Simulation summary

formula  system  method  result
[Co(OH)(H2O)5]²⁺ complex in water  oct., spin mult. 1  B3LYP-D4/C-PCM with no outer waters  O–H distance for the bond involving the most positive hydrogen atom 0.975 Å; ZPVE 376.0 kJ/mol; cobalt coordination number (CN) 6
water-solvated [Sc(HO2)3(H2O)3] complex  distorted dodecahedral, singlet, ligand bound by 3 O and 2 OH, protonated at O and coordinated O ×2; ligand, in any protonation state: peroxide  B3LYP-D4/C-PCM with no outer waters  O–H distance for the bond involving the most positive hydrogen atom 0.970 Å; ZPVE 325.8 kJ/mol; scandium coordination number (CN) 8
[Hf(H3SiO4)(OH)4(H2O)]⁻(aq)  octahedral, singlet, ligand bound by 1 O, protonated at O ×3; ligand, in any protonation state: silicate  B3LYP-D4/C-PCM with no outer waters  O–H distance for the bond involving the most positive hydrogen atom 0.971 Å; ZPVE 314.9 kJ/mol; hafnium coordination number (CN) 6
water-solvated [TiO(SO4)(H2O)4] complex  distorted octahedral, singlet, ligand bound by 1 sulfuryl O; ligand, in any protonation state: sulfate  B3LYP-D4/C-PCM with no outer waters  O–H distance for the bond involving the most positive hydrogen atom 0.971 Å; ZPVE 314.7 kJ/mol; titanium coordination number (CN) 6
aqueous [As(H3SiO4)(OH)2]  trigonal pyramidal, singlet, ligand bound by 1 O, protonated at O ×3; ligand, in any protonation state: silicate  B3LYP-D4/C-PCM with no outer waters  O–H distance for the bond involving the most positive hydrogen atom 0.969 Å; ZPVE 196.5 kJ/mol; arsenic coordination number (CN) 3
[Ca(C2H4NO2)(H2O)5]+ in aqueous media  pentagonal bipyramidal, singlet, ligand bound by 2 carboxyl O; ligand, in any protonation state: glycinate  B3LYP-D4/C-PCM with no outer waters  O–H distance for the bond involving the most positive hydrogen atom 0.970 Å; ZPVE 484.6 kJ/mol; calcium coordination number (CN) 7
[Pt(C2H3N3)(OH)(H2O)2]+ in aqueous media  square planar, singlet, ligand bound by 1 ring N, protonated at ring N; ligand, in any protonation state: 1,2,4-triazole  B3LYP-D4/C-PCM with no outer waters  O–H distance for the bond involving the most positive hydrogen atom 0.974 Å; ZPVE 332.2 kJ/mol; platinum coordination number (CN) 4
[Ir(OH)3(H2O)3]+ in aqueous media  octahedral coordination, spin doublet  B3LYP-D4/C-PCM with no outer waters  O–H distance for the bond involving the most positive hydrogen atom 0.976 Å; ZPVE 312.7 kJ/mol; iridium coordination number (CN) 6